Calculated properties

Calculations on an O atom (bonded to 2 In and 1 Ga; to 3 In and 1 Ga without the defect; 2.63 Å from the defect) at an O vacancy holding two H (charge 0; as two H on metals; the missing O was bonded to 2 In, 1 Ga and 1 Zn; nearest metals In at 2.0 Å, Ga at 2.3 Å, In at 2.5 Å, Zn at 2.5 Å and Zn at 3.4 Å) in InGaZnO4 (amorphous, low density, 4.75 g/cm³) with HSE06 on r2SCAN geometries (remark: such values missed their lab check; a learned potential made the glass) yield a quadrupole coupling C_Q of ¹⁷O of 5.53 MHz.
Calculations on an O atom (bonded to 2 In, 1 Ga and 1 Zn; 2.67 Å from the defect) at an O vacancy holding two H (charge +2; as one H on metal and a hydroxyl; the missing O was bonded to 4 In; nearest metals In at 2.0 Å, In at 2.2 Å, In at 2.3 Å, In at 2.5 Å and Ga at 3.5 Å) in amorphous In-Ga-Zn-O (In:Ga:Zn = 3:1:2) with HSE06 on r2SCAN geometries (remark: such values missed their lab check; a learned potential made the glass; includes a lasting rearrangement of the glass; the sign means little, as η is near 1) yield a quadrupole coupling C_Q of ¹⁷O of -3.85 MHz.
Calculations on an O atom (bonded to 1 Ga and 2 Zn; 3.27 Å from the defect) at an O vacancy holding one H (charge -1; as H on metal; the missing O was bonded to 1 In, 1 Ga and 1 Zn; nearest metals Zn at 1.5 Å, Ga at 1.6 Å, In at 2.4 Å, Ga at 3.1 Å and Zn at 3.3 Å) in amorphous In-Ga-Zn oxide (In:Ga:Zn = 1:3:2) with r²SCAN (remark: such values missed their lab check; a learned potential made the glass; the structure isn't a minimum in HSE06; metals trap two of the electrons, and in HSE06 such forms are almost never as stable as charge +1; the sign means little, as η is near 1) yield a quadrupole coupling C_Q of ¹⁷O of -3.52 MHz and a field-gradient asymmetry η of 1.
Calculations on an O atom (bonded to 3 In and 1 Zn at 1.93 to 2.26 Å) in amorphous In-Ga-Zn-O (In:Ga:Zn = 5:1:3) (defect-free, quenched sample 4) with r²SCAN (remark: such values missed their lab check; a learned potential made the glass) yield a quadrupole coupling C_Q of ¹⁷O of 2.46 MHz and a field-gradient asymmetry η of 0.07.
Calculations on an O atom (bonded to 2 In and 2 Ga; 3.18 Å from the defect) at interstitial H (charge +1; as a hydroxyl; nearest metals In at 2.6 Å, In at 2.8 Å, Ga at 2.8 Å, In at 2.9 Å and Ga at 3.1 Å) in amorphous In-Ga-Zn-O (In:Ga:Zn = 2:1:1) with LAK on r2SCAN geometries (remark: such values missed their lab check; a learned potential made the glass) yield a quadrupole coupling C_Q of ¹⁷O of 2.18 MHz.
Calculations on an O atom (bonded to 2 In, 1 Ga and 1 Zn; 2.88 Å from the defect) at interstitial H (charge -1; as a hydroxyl; nearest metals Zn at 2.3 Å, Zn at 2.3 Å, Ga at 2.5 Å, Ga at 2.8 Å and In at 3.0 Å) in amorphous In-Ga-Zn-O (In:Ga:Zn = 1:1:2) with r²SCAN (remark: such values missed their lab check; a learned potential made the glass; metals trap two of the electrons, and in HSE06 such forms are almost never as stable as charge +1) yield a quadrupole coupling C_Q of ¹⁷O of 3.29 MHz and a field-gradient asymmetry η of 0.38.
Calculations on an O atom (bonded to 1 In, 1 Ga and 2 Zn at 1.80 to 2.31 Å) in amorphous In-Ga-Zn-O (In:Ga:Zn = 2:2:1) (defect-free, quenched sample 8) with r²SCAN (remark: such values missed their lab check; a learned potential made the glass) yield a quadrupole coupling C_Q of ¹⁷O of -3.41 MHz and a field-gradient asymmetry η of 0.39.
With HSE06 on r2SCAN geometries, we obtain for an O atom (of a hydroxyl; neighbours Ga at 1.91 Å (which has 5 O), Ga at 2.03 Å (5 O), In at 2.63 Å (7 O); H at 0.985 Å; 0.99 Å from the defect) at interstitial H (charge -1; as a hydroxyl; nearest metals Ga at 2.5 Å, Ga at 2.5 Å, Ga at 2.5 Å, In at 2.5 Å and Ga at 3.1 Å) in a-InGaO (In:Ga = 1:1) (remark: such values missed their lab check; a learned potential made the glass; metals trap two of the electrons, and in HSE06 such forms are almost never as stable as charge +1; includes a lasting rearrangement of the glass) a quadrupole coupling C_Q of ¹⁷O of -4.98 MHz and a field-gradient asymmetry η of 0.76.
With HSE06 on r2SCAN geometries, we obtain for an O atom (neighbours Ga at 1.90 Å (which has 5 O), In at 2.10 Å (6 O), Zn at 2.11 Å (4 O), Zn at 2.20 Å (4 O); 2.79 Å from the defect) at an O vacancy (charge 0; the missing O was bonded to 1 Ga and 3 Zn; nearest metals Zn at 1.5 Å, Ga at 1.6 Å, Zn at 2.2 Å, Zn at 2.6 Å and Zn at 2.8 Å) in amorphous In-Ga-Zn-O (In:Ga:Zn = 1:1:4) (remark: such values missed their lab check; a learned potential made the glass; includes a lasting rearrangement of the glass) a quadrupole coupling C_Q of ¹⁷O of 3.53 MHz and a field-gradient asymmetry η of 0.78.
Calculations on an O atom (bonded to 2 In and 1 Ga; 3.93 Å from the defect) at interstitial H (charge -1; as H on metal; nearest metals In at 1.8 Å, In at 2.1 Å, In at 3.1 Å, In at 3.5 Å and In at 3.7 Å) in a-InGaO (In:Ga = 3:1) with r²SCAN (remark: such values missed their lab check; a learned potential made the glass; usually not the lowest form at this charge) yield a quadrupole coupling C_Q of ¹⁷O of 4.81 MHz and a field-gradient asymmetry η of 0.83.
With LAK on r2SCAN geometries, we obtain for an O atom (bonded to 2 Ga and 1 Zn; 3.70 Å from the defect) at interstitial H (charge -1; as a hydroxyl; nearest metals Zn at 2.3 Å, Ga at 2.5 Å, Zn at 2.6 Å, In at 2.8 Å and Zn at 2.9 Å) in amorphous In-Ga-Zn-O (In:Ga:Zn = 4:2:3) (remark: such values missed their lab check; a learned potential made the glass; it may ionize in a larger cell; metals trap two of the electrons, and in HSE06 such forms are almost never as stable as charge +1; includes a lasting rearrangement of the glass) a quadrupole coupling C_Q of ¹⁷O of 4.70 MHz.
Calculations on an O atom (bonded to 3 In and 1 Ga; 2.58 Å from the defect) at an O vacancy (charge +2; the missing O was bonded to 4 In; nearest metals In at 2.4 Å, Ga at 2.4 Å, In at 2.6 Å, In at 2.7 Å and In at 2.7 Å) in amorphous In-Ga-Zn-O (In:Ga:Zn = 3:1:1) with r²SCAN (remark: such values missed their lab check; a learned potential made the glass; the structure isn't a minimum in HSE06) yield a quadrupole coupling C_Q of ¹⁷O of 1.84 MHz and a field-gradient asymmetry η of 0.81.
Calculations on an O atom (bonded to 1 In and 2 Zn; 2.71 Å from the defect) at an O vacancy holding two H (charge +2; as one H on metal and a hydroxyl; the missing O was bonded to 1 Ga and 3 Zn; nearest metals Zn at 1.8 Å, Zn at 1.9 Å, Zn at 2.1 Å, Ga at 2.4 Å and In at 3.4 Å) in amorphous In-Ga-Zn-O (In:Ga:Zn = 1:2:1) with LAK on r2SCAN geometries (remark: such values missed their lab check; a learned potential made the glass) yield a quadrupole coupling C_Q of ¹⁷O of 3.97 MHz.
With LAK on r2SCAN geometries, we obtain for an O atom (bonded to 4 In; 3.33 Å from the defect) at an O vacancy (charge 0; the missing O was bonded to 2 In and 1 Ga; nearest metals In at 1.6 Å, In at 1.8 Å, Ga at 2.8 Å, In at 3.2 Å and In at 3.9 Å) in amorphous In-Ga-Zn-O (In:Ga:Zn = 4:1:1) (remark: such values missed their lab check; a learned potential made the glass; includes a lasting rearrangement of the glass) a quadrupole coupling C_Q of ¹⁷O of 2.74 MHz.